Calculated properties

According to r2SCAN, a neutral S-on-Mn antisite (site 1 of 2) in MnBi2S4 (C2/m) (28-atom cell) (remark: not the ground state) has a mean outward NN displacement Δr around the defect of 0.206 Å and a maximum host-atom displacement of 0.919 Å.

According to r2SCAN, a neutral In_Sc center (site 1 of 2) in Sc4InGeC2 (P-6m2) (32-atom supercell) has a mean outward NN displacement Δr around the defect of 0.076 Å and a maximum host-atom displacement of 0.269 Å.